DFT results

tetragonal Hf-Zn-Ga compound HfZnGa₂ (P4/mmm, no. 123) / DFT (r2SCAN) / density 9.86 g/cm³ / energy above competing phases -3 meV/atom / cohesive energy 3.82 eV/atom / states at Fermi level 0.25 per eV per atom
MgAl2Nb4O10 (Pnnm) / DFT (r2SCAN) / density 5.40 g/cm³ / energy above competing phases 35 meV/atom / cohesive energy 6.54 eV/atom